## Au3SrSi [I4mm]
r²SCAN results
strontium 4d density of states at the Fermi energy per eV per strontium atom: 0.36
gold 5d density of states at the Fermi energy per eV per gold atom: 0.092
silicon 3p density of states at the Fermi energy per eV per silicon atom: 0.53

## La5Ru2Pt2 [Cmce]
r²SCAN results
lanthanum 5d density of states at the Fermi energy per eV per lanthanum atom: 0.65
lanthanum 4f density of states at the Fermi energy per eV per lanthanum atom: 0.066
ruthenium 4d density of states at the Fermi energy per eV per ruthenium atom: 0.45
platinum 5d density of states at the Fermi energy per eV per platinum atom: 0.11

## AlMnOs2 [Fm-3m]
r²SCAN results
osmium 5d density of states at the Fermi energy per eV per osmium atom: 0.47
manganese 3d density of states at the Fermi energy per eV per manganese atom: 0.41
aluminum 3p density of states at the Fermi energy per eV per aluminum atom: 0.039

## Zn2Rh5FeB2 [P4/mbm]
r²SCAN results
iron 3d density of states at the Fermi energy per eV per iron atom: 0.24
rhodium 4d density of states at the Fermi energy per eV per rhodium atom: 0.33
zinc 3d density of states at the Fermi energy per eV per zinc atom: 0.006
boron 2p density of states at the Fermi energy per eV per boron atom: 0.12

## SnPdSr [Pnma]
r²SCAN results
strontium 4d density of states at the Fermi energy per eV per strontium atom: 0.29
palladium 4d density of states at the Fermi energy per eV per palladium atom: 0.17
tin 5s density of states at the Fermi energy per eV per tin atom: 0.034
tin 5p density of states at the Fermi energy per eV per tin atom: 0.54

## Hf4N3S [P6_3/mmc]
r²SCAN results
hafnium 5d density of states at the Fermi energy per eV per hafnium atom: 0.55
nitrogen 2p density of states at the Fermi energy per eV per nitrogen atom: 0.11
sulfur 3p density of states at the Fermi energy per eV per sulfur atom: 0.080

## MoPt2-type Pt2V [Immm]
r²SCAN results
vanadium 3d density of states at the Fermi energy per eV per vanadium atom: 0.85
platinum 5d density of states at the Fermi energy per eV per platinum atom: 0.28

## Zr2Ge [I4/mmm]
r²SCAN results
zirconium 4d density of states at the Fermi energy per eV per zirconium atom: 0.67
germanium 4s density of states at the Fermi energy per eV per germanium atom: 0.006
germanium 4p density of states at the Fermi energy per eV per germanium atom: 0.12

## ZnHf2Si2 [C2/m]
r²SCAN results
hafnium 5d density of states at the Fermi energy per eV per hafnium atom: 0.46
zinc 3d density of states at the Fermi energy per eV per zinc atom: 0.011
silicon 3p density of states at the Fermi energy per eV per silicon atom: 0.063

## Pd3Ni4W [I4/mmm]
r²SCAN results
tungsten 5d density of states at the Fermi energy per eV per tungsten atom: 0.89
nickel 3d density of states at the Fermi energy per eV per nickel atom: 0.59
palladium 4d density of states at the Fermi energy per eV per palladium atom: 0.48

## GaPt4Sb [P4/mmm]
r²SCAN results
platinum 5d density of states at the Fermi energy per eV per platinum atom: 0.22
gallium 4s density of states at the Fermi energy per eV per gallium atom: 0.057
gallium 4p density of states at the Fermi energy per eV per gallium atom: 0.23
antimony 5s density of states at the Fermi energy per eV per antimony atom: 0.050
antimony 5p density of states at the Fermi energy per eV per antimony atom: 0.30

## SrCu2Al9 [I41/amd]
r²SCAN results
strontium 4d density of states at the Fermi energy per eV per strontium atom: 0.37
copper 3d density of states at the Fermi energy per eV per copper atom: 0.098
aluminum 3p density of states at the Fermi energy per eV per aluminum atom: 0.24

## In2Rh2Ba3 [Pbcm]
r²SCAN results
barium 5d density of states at the Fermi energy per eV per barium atom: 0.47
rhodium 4d density of states at the Fermi energy per eV per rhodium atom: 0.43
indium 5s density of states at the Fermi energy per eV per indium atom: 0.031
indium 5p density of states at the Fermi energy per eV per indium atom: 0.77

## InMg3Sc2 [Fmmm]
r²SCAN results
scandium 3d density of states at the Fermi energy per eV per scandium atom: 1.32
indium 5s density of states at the Fermi energy per eV per indium atom: 0.012
indium 5p density of states at the Fermi energy per eV per indium atom: 0.42

## PtNiMnTa [Pmmm]
r²SCAN results
tantalum 5d density of states at the Fermi energy per eV per tantalum atom: 0.32
manganese 3d density of states at the Fermi energy per eV per manganese atom: 0.32
nickel 3d density of states at the Fermi energy per eV per nickel atom: 0.27
platinum 5d density of states at the Fermi energy per eV per platinum atom: 0.13

## TaInS2 [P-6m2]
r²SCAN results
indium 5s density of states at the Fermi energy per eV per indium atom: 0.20
indium 5p density of states at the Fermi energy per eV per indium atom: 0.17
tantalum 5d density of states at the Fermi energy per eV per tantalum atom: 0.66
sulfur 3p density of states at the Fermi energy per eV per sulfur atom: 0.12

## PtZn5 [C2/m]
r²SCAN results
platinum 5d density of states at the Fermi energy per eV per platinum atom: 0.13
zinc 3d density of states at the Fermi energy per eV per zinc atom: 0.006

## AuNb2C [R-3m]
r²SCAN results
niobium 4d density of states at the Fermi energy per eV per niobium atom: 0.76
gold 5d density of states at the Fermi energy per eV per gold atom: 0.11
carbon 2p density of states at the Fermi energy per eV per carbon atom: 0.10

## FeNbB [Pnma]
r²SCAN results
niobium 4d density of states at the Fermi energy per eV per niobium atom: 0.31
iron 3d density of states at the Fermi energy per eV per iron atom: 0.38
boron 2p density of states at the Fermi energy per eV per boron atom: 0.093

## PtSr [Pnma]
r²SCAN results
strontium 4d density of states at the Fermi energy per eV per strontium atom: 0.041
platinum 5d density of states at the Fermi energy per eV per platinum atom: 0.066

## Al4Au4Ca3 [Immm]
r²SCAN results
calcium 3d density of states at the Fermi energy per eV per calcium atom: 0.40
gold 5d density of states at the Fermi energy per eV per gold atom: 0.061
aluminum 3p density of states at the Fermi energy per eV per aluminum atom: 0.41

## PdCo2La5 [I4/mcm]
r²SCAN results
lanthanum 5d density of states at the Fermi energy per eV per lanthanum atom: 0.83
lanthanum 4f density of states at the Fermi energy per eV per lanthanum atom: 0.092
cobalt 3d density of states at the Fermi energy per eV per cobalt atom: 0.39
palladium 4d density of states at the Fermi energy per eV per palladium atom: 0.088

## Y3Rh2Sn4 [C2/m]
r²SCAN results
yttrium 4d density of states at the Fermi energy per eV per yttrium atom: 0.77
rhodium 4d density of states at the Fermi energy per eV per rhodium atom: 0.57
tin 5s density of states at the Fermi energy per eV per tin atom: 0.023
tin 5p density of states at the Fermi energy per eV per tin atom: 0.28

## AlPt6Ge [I-42m]
r²SCAN results
platinum 5d density of states at the Fermi energy per eV per platinum atom: 0.60
aluminum 3p density of states at the Fermi energy per eV per aluminum atom: 0.081
germanium 4s density of states at the Fermi energy per eV per germanium atom: 0.087
germanium 4p density of states at the Fermi energy per eV per germanium atom: 0.063